compound; symmetry; case; measured; theory; remark; result
rhombohedral Na₃ZnF₆; R3, No. 146; -; -; PBEsol; -; softest optical mode frequency at q = 0 (negative if unstable) 112.5 cm-1
orthorhombic PdNiAuIn; Pmmm, No. 47; -; -; AM05; -; N(E) within ~0.2 eV of EF 0.281 states/eV per atom
trigonal CsLiAg₂Te₂; P3̄m1, No. 164; -; -; PBEsol; -; mh* (harmonic average over directions) 0.204 m₀
rhombohedral CdPb₃S₄; R3m, No. 160; at a pressure of 0.5 GPa; -; SevenNet-0 (machine-learned potential); -; volume 32 Å^3/atom
tetragonal LaPdGeC; P4/nmm, No. 129; -; -; MACE-MPA-0 (machine-learned potential); without LO-TO splitting; highest-frequency Γ mode without LO–TO splitting 584 cm-1
orthorhombic W₃Mo; Ama2, No. 40; -; -; EAM (force field); -; volume 17 Å^3/atom
AgCu2Al2; P3m1; -; -; WC; -; N(E) within ~0.2 eV of EF 0.249 states/eV per atom
monoclinic NiP₂; -; -; optical gap 0.73 eV (298 K); HSE06; -; calculated lowest direct bandgap 1.527 eV
NaSr2O6I; R-3; -; -; PBEsol; -; formation energy per atom -2.0 eV per atom
Hf2Ta2C3N; Pmmm; -; -; PBEsol; -; volume 11 Å^3/atom
tetragonal CsNaLi₂Se₂; P4mm, No. 99; -; -; HSE06; -; calculated E_gap 2.8 eV
tetragonal FePt₂Ni; P4/mmm, No. 123; (001) in-plane biaxial strain of +1%, no out-of-plane cell relaxation; -; PBEsol; -; net magnetic moment μ 1.2 μ_B/atom
cubic Cd₄SSe₃; P4̄3m, No. 215; -; -; PET-OMAD-S (machine-learned potential); -; "κl,avg (300 K) 7.477 W m-1 K-1; directionally averaged lattice thermal conductivity at 300 K without isotope scattering 7.703 W m-1 K-1"
monoclinic ZnCdAl₂As₂O₂; P2₁, No. 4; -; -; PBEsol; -; volume 17 Å^3/atom
D022 TaNi3; I4/mmm; -2.4% biaxial strain in the (100) plane; -; r2SCAN+SOC; -; "N(E) within ~0.2 eV of EF 0.374 states/eV per atom; average vF 4.424 10⁵ m/s; E_strained − E_unstrained 14.07 meV/atom; half-trace of the in-plane stress tensor (compression negative) -8.118 GPa"
hexagonal RbY₂InS₄; P6̄m2, No. 187; +2% equibiaxial strain in (112̄0); -; PBEsol; -; "softest optical mode frequency at q = 0 (negative if unstable) 36.81 cm-1; one-third of the trace of the high-frequency dielectric tensor 6.418; isotropically averaged refractive index n(λ → ∞) 2.533"